DFT results

A Pt atom (in C9H15Pt; bonded to 8 C) of the adsorbed product of the step Pt(MeCp)Me3 → C9H15Pt* + H* (Pt(MeCp)Me3 dissociates at a C-H bond of the ring's methyl) on Pt(111), with a quarter layer of O in fcc hollows (2×2) (coverage 0.94 per nm²) was studied in r2SCAN on r2SCAN+rVV10 geometries (remark: the program warned about the relaxation's electronic state; the product may have lower forms), where its Bader charge on Pt in the ground state equals 0.48 e, its net Bader charge of the core-ionized platinum atom, core-hole charge included equals 0.44 e and its Bader electrons gained by the adsorbate upon core-hole creation (overestimates the charge transfer) equals 0.83.